We ran r2SCAN+rVV10//rev-vdW-DF2 on the reaction NiCp2(g) + 20 H2O(g) → Ni(s) + 10 CO2(g) + 25 H2(g) (remark: this method missed its lab check, putting depositions too far uphill) and found that its ZPE-uncorrected reaction energy (electronic energies only) is 9.18 eV, its ΔG_rxn (200 °C, each gas at 1 bar) is -1.97 eV, its ΔG_rxn (300 °C, each gas at 1 bar) is -3.39 eV and its ΔG_rxn (400 °C, each gas at 1 bar) is -4.88 eV.
When the reaction Cu(hfac)(cod)(g) + 7/6 [AlH(CH3)2]3(g) → CuAl2(s) + Al(hfac)(CH3)2(g) + 1/2 Al(CH3)3(g) + cod(g) + 7/2 CH4(g) (cod: 1,5-cyclooctadiene, hfac: hexafluoroacetylacetonate) is calculated with r2SCAN+rVV10//rev-vdW-DF2 (remark: this method missed its lab check, putting depositions too far uphill), the ZPE-uncorrected reaction energy (electronic energies only) is -3.40 eV, the ΔG_rxn (200 °C, each gas at 1 bar) is -5.46 eV, the ΔG_rxn (300 °C, each gas at 1 bar) is -5.91 eV and the ΔG_rxn (400 °C, each gas at 1 bar) is -6.35 eV.
We ran RPBE//rev-vdW-DF2 on the reaction Co(iPr-dad)2(g) + 2 SiH3CH3(g) → CoSi2(s) + 2 CH3CCH(g) + 4 C2H4(g) + 4 HCN(g) + 8 H2(g) (iPr-dad: 1,4-diisopropyl-1,4-diazabutadiene) (remark: this method missed its lab check, putting depositions too far uphill) and found that its ZPE-uncorrected reaction energy (electronic energies only) is 10.92 eV, its ΔG_rxn (200 °C, each gas at 1 bar) is -1.42 eV, its ΔG_rxn (300 °C, each gas at 1 bar) is -3.59 eV and its ΔG_rxn (400 °C, each gas at 1 bar) is -5.76 eV.
We ran RPBE//rev-vdW-DF2 on the reaction Sc(Me-amd)3(g) + 3 SiH2I2(g) → ScSi(s) + 2 SiHI3(g) + 4 C2H2(g) + 4 HCN(g) + 19/2 H2(g) + N2(g) (Me-amd: N,N'-dimethylacetamidinate) (remark: this method missed its lab check, putting depositions too far uphill) and found that its ZPE-uncorrected reaction energy (electronic energies only) is 18.08 eV, its ΔG_rxn (200 °C, each gas at 1 bar) is 4.91 eV, its ΔG_rxn (300 °C, each gas at 1 bar) is 2.67 eV and its ΔG_rxn (400 °C, each gas at 1 bar) is 0.40 eV.
When the reaction Ni(EtCp)2(g) + SiH4(g) → NiSi(s) + 2 cyclo[C(CHCH3)CHCHCHCH](g) + 3 H2(g) is calculated with rev-vdW-DF2 (remark: this method missed its lab check, putting depositions too far uphill), the ZPE-uncorrected reaction energy (electronic energies only) is 0.22 eV, the ΔG_rxn (200 °C, each gas at 1 bar) is -1.98 eV, the ΔG_rxn (300 °C, each gas at 1 bar) is -2.37 eV and the ΔG_rxn (400 °C, each gas at 1 bar) is -2.76 eV.
We ran r2SCAN+rVV10//rev-vdW-DF2 on the reaction Co(tmeda)Cl2(g) + 2/3 Al(CH3)3(g) → Co(s) + 2/3 AlCl3(g) + CH3N(CH3)CHCHN(CH3)CH3(g) + 2 CH4(g) (tmeda: tetramethylethylenediamine) (remark: this method missed its lab check, putting depositions too far uphill) and found that its ZPE-uncorrected reaction energy (electronic energies only) is -0.85 eV, its ΔG_rxn (200 °C, each gas at 1 bar) is -2.14 eV, its ΔG_rxn (300 °C, each gas at 1 bar) is -2.38 eV and its ΔG_rxn (400 °C, each gas at 1 bar) is -2.62 eV.
When the reaction Ir(hfac)(CO)2(g) + 5/2 N2H4(g) → Ir(s) + 2 CO2(g) + 5 HCN(g) + 6 HF(g) (hfac: hexafluoroacetylacetonate) is calculated with RPBE//rev-vdW-DF2 (remark: this method missed its lab check, putting depositions too far uphill), the ZPE-uncorrected reaction energy (electronic energies only) is -0.57 eV, the ΔG_rxn (200 °C, each gas at 1 bar) is -8.25 eV, the ΔG_rxn (300 °C, each gas at 1 bar) is -9.68 eV and the ΔG_rxn (400 °C, each gas at 1 bar) is -11.11 eV.
When the reaction Cu(hfac)(vtms)(g) + 21/16 O2(g) → Cu(s) + vtms(g) + 5/4 CF4(g) + 7/8 CO2(g) + 23/8 CO(g) + HF(g) (hfac: hexafluoroacetylacetonate, vtms: vinyltrimethylsilane, SiC5H12) is calculated with RPBE//rev-vdW-DF2 (remark: this method missed its lab check, putting depositions too far uphill), the ZPE-uncorrected reaction energy (electronic energies only) is -4.34 eV, the ΔG_rxn (200 °C, each gas at 1 bar) is -8.17 eV, the ΔG_rxn (300 °C, each gas at 1 bar) is -8.90 eV and the ΔG_rxn (400 °C, each gas at 1 bar) is -9.62 eV.
When the reaction 2 Ni(CH2CHCH2)2(g) + 3 Al(CH3)3(g) → Ni2Al3(s) + 4 CH3CHCH2(g) + 13/4 C2H4(g) + 5/2 CH4(g) is calculated with rev-vdW-DF2 (remark: this method missed its lab check, putting depositions too far uphill), the ZPE-uncorrected reaction energy (electronic energies only) is -4.80 eV, the ΔG_rxn (200 °C, each gas at 1 bar) is -7.16 eV, the ΔG_rxn (300 °C, each gas at 1 bar) is -7.67 eV and the ΔG_rxn (400 °C, each gas at 1 bar) is -8.16 eV.
We ran RPBE//rev-vdW-DF2 on the reaction Ni(iPr-amd)2(g) + 3 Al(C2H5)3(g) → NiAl(s) + 2 Al(iPr-amd)(C2H5)2(g) + 5 C2H4(g) + 5/2 H2(g) (iPr-amd: N,N'-diisopropylacetamidinate) (remark: this method missed its lab check, putting depositions too far uphill) and found that its ZPE-uncorrected reaction energy (electronic energies only) is -1.43 eV, its ΔG_rxn (200 °C, each gas at 1 bar) is -5.40 eV, its ΔG_rxn (300 °C, each gas at 1 bar) is -6.08 eV and its ΔG_rxn (400 °C, each gas at 1 bar) is -6.76 eV.
We ran r2SCAN+rVV10//rev-vdW-DF2 on the reaction 7/2 [Al(N(CH3)2)3]2(g) + ZrI4(g) → ZrAl3(s) + 4 Al(N(CH3)2)2I(g) + 13 CH3NCH2(g) + 13/2 H2(g) (remark: this method missed its lab check, putting depositions too far uphill) and found that its ZPE-uncorrected reaction energy (electronic energies only) is 27.02 eV, its ΔG_rxn (200 °C, each gas at 1 bar) is 9.82 eV, its ΔG_rxn (300 °C, each gas at 1 bar) is 6.77 eV and its ΔG_rxn (400 °C, each gas at 1 bar) is 3.71 eV.
When the reaction Cu(acac)2(g) + Al(CH3)3(g) + 5/2 H2(g) → CuAl(s) + 2 CH3C(O)CHCCH2(g) + 3 CH4(g) + 2 H2O(g) (acac: acetylacetonate) is calculated with rev-vdW-DF2 (remark: this method missed its lab check, putting depositions too far uphill), the ZPE-uncorrected reaction energy (electronic energies only) is 0.23 eV, the ΔG_rxn (200 °C, each gas at 1 bar) is -1.48 eV, the ΔG_rxn (300 °C, each gas at 1 bar) is -1.88 eV and the ΔG_rxn (400 °C, each gas at 1 bar) is -2.26 eV.
We ran r2SCAN+rVV10//rev-vdW-DF2 on the reaction Ru(EtCp)2(g) + 31/2 O2(g) → Ru(s) + 14 CO2(g) + 6 H2(g) + 3 H2O(g) (remark: this method missed its lab check, putting depositions too far uphill) and found that its ZPE-uncorrected reaction energy (electronic energies only) is -60.31 eV, its ΔG_rxn (200 °C, each gas at 1 bar) is -64.58 eV, its ΔG_rxn (300 °C, each gas at 1 bar) is -65.32 eV and its ΔG_rxn (400 °C, each gas at 1 bar) is -66.09 eV.
When WO₂Cl₂(g) + H₂(g) → W(s) + O₂(g) + 2 HCl(g) is calculated with rev-vdW-DF2 (remark: this method missed its lab check, putting depositions too far uphill), the ZPE-uncorrected reaction energy (electronic energies only) is 5.63 eV, the ΔG_rxn (200 °C, each gas at 1 bar) is 4.98 eV, the ΔG_rxn (300 °C, each gas at 1 bar) is 4.85 eV and the ΔG_rxn (400 °C, each gas at 1 bar) is 4.72 eV.
We ran r2SCAN+rVV10//rev-vdW-DF2 on the reaction Al(CH3CH(CH2)CH3)3(g) + Ru(EtCp)2(g) → RuAl(s) + 3 CH3C(CH2)CH3(g) + 14/3 CH3CCH(g) + 7/6 H2(g) (remark: this method missed its lab check, putting depositions too far uphill) and found that its ZPE-uncorrected reaction energy (electronic energies only) is 9.86 eV, its ΔG_rxn (200 °C, each gas at 1 bar) is 3.43 eV, its ΔG_rxn (300 °C, each gas at 1 bar) is 2.25 eV and its ΔG_rxn (400 °C, each gas at 1 bar) is 1.08 eV.
When the reaction NiCp2(g) + 3 Al(N(CH3)2)3(g) → NiAl3(s) + 9 CH3NCH2(g) + 5 C2H2(g) + 9/2 H2(g) is calculated with optB88-vdW//rev-vdW-DF2 (remark: this method missed its lab check, putting depositions too far uphill), the ZPE-uncorrected reaction energy (electronic energies only) is 21.11 eV, the ΔG_rxn (200 °C, each gas at 1 bar) is 8.38 eV, the ΔG_rxn (300 °C, each gas at 1 bar) is 6.14 eV and the ΔG_rxn (400 °C, each gas at 1 bar) is 3.88 eV.